First-principles data

ScIn2Al2N5 [Cm] was studied in HSE06, where its mean bond length at the Al site for 4-fold coordination equals 1.923 Å.

Within HSE06, GaAl<sub>3</sub>InBP<sub>6</sub> [Cm, #8] is found to have a mean bond length at the Al site for 4-fold coordination of 2.362 Å and a mean bond length at the In site for 4-fold coordination of 2.468 Å.

MgAlGaTe<sub>4</sub> [C2, #5] was studied in HSE06, where its mean bond length at the Al site for 4-fold coordination equals 2.629 Å.

AlIn<sub>2</sub>As<sub>3</sub> [Cmc2<sub>1</sub>, #36] was studied in HSE06, where its mean bond length at the Al site for 4-fold coordination equals 2.463 Å.

Within HSE06, Al<sub>6</sub>PAs<sub>2</sub>Sb<sub>3</sub> [Cm, #8] is found to have a mean bond length at the Al site for 4-fold coordination of 2.552 Å.

Cu<sub>2</sub>Al<sub>2</sub>SeTe<sub>3</sub> [Cm, #8] was studied in r²SCAN, where its mean bond length at the Al site for 4-fold coordination equals 2.593 Å.

InAlGa3Sb5 [Cm] was studied in r²SCAN, where its mean bond length at the Al site for 4-fold coordination equals 2.682 Å and its mean bond length at the Ga site for 4-fold coordination equals 2.667 Å.

Sr<sub>4</sub>Pt<sub>2</sub>Cd<sub>6</sub>Al<sub>5</sub>Ga<sub>3</sub> [Fmm2, #42] was studied in r²SCAN, where its mean bond length at the Al site for 4-fold coordination equals 2.668 Å.